Calculated properties

With PBE, we obtain for MnCoB2 (Pmn21) a formation energy of -0.41 eV per atom.